Q: What does hybrid DFT (HSE06) give for MnSi3P3 [P21, No. 4]?
A: The calculated band gap is 0.7 eV.

Q: What does DFT (r2SCAN) give for BaSrPd2 intermetallic [Amm2, No. 38]?
A: The resistivity times mean free path along worst axis is 191 ×10⁻¹⁶ Ω m².

Q: What does r²SCAN+rVV10 give for the sodium zirconium bromide NaZrBr4 [P2/m, No. 10]?
A: The calculated band gap is 0.4 eV.

Task: estimate the r²SCAN+rVV10 result for Gd3SiI3 [I4132, No. 214].
Answer: shear modulus 24.7 GPa, Young's modulus 60.6 GPa, Poisson ratio 0.23, density 6.58 g/cm³, hydrostatic bulk modulus 36.8 GPa and universal anisotropy index 0.75

Q: What does r²SCAN shifted to the HSE06 gap give for the strontium indium fluoride Sr2InF7 [P21/c, No. 14]?
A: The refractive index at long wavelengths is 1.51, the electronic permittivity is 2.27, the refractive index at 589 nm is 1.51, the birefringence at long wavelengths is 0.006, the birefringence at 589 nm is 0.007 and the Abbe number is 95.

Q: What does DFT (r2SCAN) give for RbGaSi3O8 [P-1, No. 2]?
A: The hydrostatic bulk modulus is 48.7 GPa.

Q: What does DFT (r2SCAN) give for LaCo2BC [Cmcm, No. 63]?
A: The magnetic moment is 0.0 μB per atom.

Task: estimate the DFT (r2SCAN) result for Nb4AuGeC2 [P-6m2].
Answer: absorption of a small sphere in water (400 to 700 nm) 13 μm²/μm³ and absorption of a small sphere in water (700 to 1350 nm) 4.2 μm²/μm³

Q: What does DFT (r2SCAN) give for the platinum nickel germanide Pt2NiGe [I4/mcm, No. 140]?
A: The nearest neighbours (Pt–Ge) is 2.54 Å and the nearest neighbours (Pt–Ni) is 2.69 Å.

Q: What does DFT (r2SCAN) give for the calcium palladium boride Ca2Pd6B [P4/mmm, No. 123]?
A: The colour CIELAB (L*) is 78, the colour CIELAB (a*) is 0.00, the colour CIELAB (b*) is 1 and the colour CIELAB (C*) is 1.

Task: estimate the DFT (r2SCAN) result for Cs2KCo(CN)6 [P21/c, No. 14].
Answer: electron mass (at 6° from a) 37 m_e

Task: estimate the DFT (r2SCAN) result for the titanium vanadium carbide TiV5C6 [C2/m, No. 12].
Answer: elastic constant (C11) 600 GPa, elastic constant (C12) 159 GPa, elastic constant (C13) 174 GPa, elastic constant (C22) 600 GPa, elastic constant (C23) 176 GPa and elastic constant (C33) 585 GPa

Q: What does DFT (r2SCAN) give for rubidium diuranate [P21/c, No. 14]?
A: The elastic constant (C11) is 82.7 GPa, the elastic constant (C12) is 40.0 GPa, the elastic constant (C13) is 30.2 GPa, the elastic constant (C22) is 125 GPa, the elastic constant (C23) is 56.2 GPa and the elastic constant (C33) is 171 GPa.

Q: What does DFT (r2SCAN) give for ScZn2Sn intermetallic [P4/mmm, No. 123]?
A: The formation energy is -0.4 eV per atom.

Task: estimate the DFT (r2SCAN) result for the magnesium iridium gallium germanide Mg3IrGa3Ge2 [P-62m, No. 189].
Answer: field gradient Vzz (Mg) -1.11 ×10²¹ V/m², field gradient's asymmetry (Mg) 0.12, quadrupole coupling size (Mg) 5.32 MHz, highest NQR line (Mg) 1.59 MHz, field gradient Vzz (Ga) -5.61 ×10²¹ V/m² and field gradient's asymmetry (Ga) 0.81

Q: What does DFT (r2SCAN) give for Fe6RhPd intermetallic [Cmmm, No. 65]?
A: The mean Bader basin volume (Fe) is 11.5 Å³, the mean Bader basin volume (Rh) is 16.6 Å³ and the mean Bader basin volume (Pd) is 16.5 Å³.

Q: What does DFT (r2SCAN) give for K2PtH4 [P42/mnm]?
A: The cohesive energy with spin-orbit coupling is 2.80 eV/atom.

Task: estimate the DFT (r2SCAN) result for Sr2Pd4Sb3P [P-4m2].
Answer: field gradient Vzz (Sr) -0.38 ×10²¹ V/m², field gradient's asymmetry (Sr) 0.50, quadrupole coupling size (Sr) 2.80 MHz, highest NQR line (Sr) 0.457 MHz, field gradient Vzz (P) -4.83 ×10²¹ V/m² and field gradient's asymmetry (P) 0.00

Task: estimate the r²SCAN+rVV10 result for the ytterbium magnesium antimonide YbMg2Sb2 [P-3m1, No. 164].
Answer: bulk modulus 47 GPa

Task: estimate the DFT (r2SCAN) result for the calcium silver germanide Ca2Ag2Ge [C2/c, No. 15].
Answer: bulk modulus 55 GPa

Q: What does r²SCAN+rVV10 give for CsRb3K2Bi2 intermetallic [P3m1, No. 156]?
A: The field gradient Vzz (Cs) is -3.63 ×10²¹ V/m², the field gradient's asymmetry (Cs) is 0.00, the quadrupole coupling size (Cs) is 0.301 MHz and the highest NQR line (Cs) is 0.065 MHz.

Q: What does r²SCAN+rVV10 give for C16H11ClO2 [P-1]?
A: The mean Bader charge (C) is 0.12 e, the mean Bader charge (H) is 0.07 e, the mean Bader charge (O) is -1.20 e and the mean Bader charge (Cl) is -0.28 e.

Task: estimate the r²SCAN+rVV10 shifted to the HSE06 gap result for C10H10Cl2N2 [C2/c, No. 15].
Answer: onset of direct absorption at 1 per μm 2.98 eV, calculated onset above band gap 0.02 eV, onset of direct absorption at 10 per μm 3.09 eV, direct absorption at 589 nm 0.00 per μm and efficiency of an ideal solar cell 0.5 μm thick by direct absorption 4.7 %

Task: estimate the DFT (r2SCAN) result for Mg3Au4Al2 intermetallic [C2/m, No. 12].
Answer: shear modulus 27.0 GPa, Young's modulus 74.0 GPa, Poisson ratio 0.37, density 9.39 g/cm³, hydrostatic bulk modulus 93.2 GPa and universal anisotropy index 3.0